Calculated properties

At the r2SCAN with HSE06 band edges level, Re incorporated on the Be sublattice in wurtzite BeO (P63mc) (remark: spin-orbit coupling matters here, and is left out; less sure for a partly filled d or f shell; an unsure finite-size correction; the host's gap may be too narrow) shows a (3+/2+) level relative to the valence band maximum of 2.25 eV, a (3+/2+) level's depth below the conduction band minimum of 7.32 eV, a (2+/+) level relative to the valence band maximum of 3.43 eV and a (2+/+) level's depth below the conduction band minimum of 6.13 eV.
At the r²SCAN level, a complex of a Si antisite on the Hf site and B incorporated on the Si sublattice in zircon-type HfSiO4 (in its lowest form at each charge) (remark: the pair may not be bound; its two charges lie on unlike sites or axes; not checked against measurements) shows a (2−/3−) level relative to the valence band maximum of 5.49 eV, a shift per unit pressure of the (-2/-3) defect level measured from the valence band edge, ET − EV of 55 meV/GPa and a pressure coefficient of the depth of the (-2/-3) charge transition level below the conduction band edge of -30 meV/GPa.
According to DD-r2SCAN, a complex of a H interstitial defect and La incorporated on the Zr sublattice in HfZrO4 (Pc) (an ordered alloy, in its lowest form at each charge) (remark: not checked against measurements) has a (0/2−) level relative to the valence band maximum of 4.22 eV, a shift per unit pressure of the (0/-2) defect level measured from the valence band edge, ET − EV of 4 meV/GPa and a pressure coefficient of the depth of the (0/-2) charge transition level below the conduction band edge of 9 meV/GPa.
According to HSE, a complex of vanadium incorporated on the Si sublattice and a Si antisite on the C site in 4H-SiC (P63mc) (in its lowest form at each charge) (remark: not checked against measurements) has a (+/0) level relative to the valence band maximum of 1.38 eV, a shift per unit pressure of the (+1/0) defect level measured from the valence band edge, ET − EV of 11 meV/GPa and a pressure coefficient of the depth of the (+1/0) charge transition level below the conduction band edge of -9 meV/GPa.
According to DD-r2SCAN, a complex of Zn on a lattice site and Te on a lattice site in Si (in its lowest form at each charge) has a (+/0) level relative to the valence band maximum of 0.02 eV, a shift per unit pressure of the (+1/0) defect level measured from the valence band edge, ET − EV of -6 meV/GPa and a pressure coefficient of the depth of the (+1/0) charge transition level below the conduction band edge of -11 meV/GPa.
According to DD-r2SCAN, a complex of a H interstitial defect and N incorporated on the O sublattice in β-Ga2O3 (C2/m) (on the O site with 3 Ga neighbours at a mean 1.87 Å, net spin 1 μB at charge +1 and 0 μB at charge 0, in a metastable form at charge +1) (remark: one charge is never the lowest (negative U)) has a (+/0) level relative to the valence band maximum of 1.12 eV and a (+/0) level's depth below the conduction band minimum of 4.43 eV.
According to r2SCAN+rVV10 + SOC, Pb_W point defect in suspended monolayer 2H-WSe2 (remark: such values missed their lab check) has a (+/0) level relative to the valence band maximum of -0.15 eV, a (+/0) level's depth below the conduction band minimum of 1.56 eV, a position of the +1/0 defect transition level relative to E_vac of -5.24 eV, a (0/−) level relative to the valence band maximum of 0.70 eV, a (0/−) level's depth below the conduction band minimum of 0.71 eV and a position of the 0/-1 defect transition level relative to E_vac of -4.39 eV.
At the HSE level, a complex of a Ga monovacancy and S incorporated on the N sublattice in GaN (net spin 2 μB at charge 0 and 1 μB at charge -1) shows a (0/−) level relative to the valence band maximum of 1.51 eV and a (0/−) level's depth below the conduction band minimum of 1.70 eV.
According to r2SCAN with HSE06 band edges, Rh incorporated on the Si sublattice in orthorhombic Si2CN4 (Aea2) (remark: less sure for a partly filled d or f shell; an unsure finite-size correction; the carriers may be the host's own; a charge may not be stable; the host's gap may be too narrow) has a (2−/3−) level relative to the valence band maximum of 5.21 eV, a (2−/3−) level's depth below the conduction band minimum of 0.56 eV, a (3−/4−) level relative to the valence band maximum of 5.23 eV and a (3−/4−) level's depth below the conduction band minimum of 0.54 eV.
At the DD-PBE0 on r2SCAN geometries level, amorphous La2O3 with one added Ni atom (mean over cells' lowest sites) (remark: not checked against measurements; a learned potential made the glass; charge or spin leaves the guest in some cells) shows a (+/0) level relative to the valence band maximum of 3.73 eV.
According to DD-RSH-CAM, Li incorporated on the Zn sublattice in cubic Zn4SeS3 (P-43m) (an ordered alloy) (remark: a lower state may be missing; this method missed its lab check) has a (+/−) level relative to the valence band maximum of 0.52 eV and a (+/−) level's depth below the conduction band minimum of 3.19 eV.
According to DD-RSH-CAM, Ba incorporated on the Ga sublattice in GaSb (remark: an unsure finite-size correction; not converged with the cell's size; spin-orbit coupling matters here, and is left out; a charge may not be stable; this method missed its lab check) has a (+/0) level relative to the valence band maximum of 0.19 eV, a (+/0) level's depth below the conduction band minimum of 0.82 eV, a (0/−) level relative to the valence band maximum of 0.31 eV and a (0/−) level's depth below the conduction band minimum of 0.70 eV.